First-principles data

Measurements on SnSe (Pnma) find a band gap of 0.9 eV (Pnma, indirect). At the HSE06@PBE level, alpha-SnSe (space group Pnma) (remark: doubtful: the step to a band edge, which was taken from another method's bands, may not hold here) shows a computed band gap of 1.07 eV.
At the PBE level, MoCu<sub>2</sub>Al (space group P4/mmm, tetragonal) shows a computed band gap of 0.00 eV.
According to PBE, the (10-10) surface of FeBC (space group P63mc) (7.1 Å film) has a computed band gap of 0.00 eV.
According to PBE, 2H-BaCoO<sub>3</sub> has a computed band gap of 0.00 eV.
In the lab, bulk ZrSe3 (ZrSe3 type, P21/m) shows an optical gap of 1.25 eV. According to rev-vdW-DF2, a 2D sheet of ZrSe<sub>3</sub> (space group P2<sub>1</sub>/m, monoclinic) (N = 2 layers) (remark: doubtful: the gap is so narrow that the bands may be crossed or inverted) has a computed band gap of 0.12 eV.
According to PBE+D3(BJ), a sheet of ScVAs2Cl2 (space group Pm) (2 layers) has a computed band gap of 0.00 eV.
At the PBEsol+SOC level, the (11-20) surface of SnCSi6 (space group R3m) (7.5 Å film) shows a computed band gap of 0.00 eV.
At the HSE06@PBE level, a (110)-oriented surface of LiAgCl<sub>2</sub> (space group P4/mmm, tetragonal) (8.0 Å thin film) shows a computed band gap of 2.86 eV.
At the HSE06@PBE level, a (010)-oriented surface of InAl<sub>2</sub>P<sub>3</sub> (space group Imm2, orthorhombic) (12.0 Å thin film) shows a computed band gap of 1.78 eV.
According to rVV10, Ge3SiO8 (space group P2/m) has a computed band gap of 1.80 eV.
At the PBE+D3(BJ) level, ordered Mg<sub>0.5</sub>Zn<sub>0.5</sub>F<sub>2</sub> (space group I4<sub>1</sub>md, tetragonal) shows a computed band gap of 4.76 eV.
At the vdW-DF2 level, a (11-20)-oriented surface of La<sub>3</sub>ScGe<sub>3</sub> (space group P-6m2, hexagonal) (11.7 Å thin film) shows a computed band gap of 0.00 eV.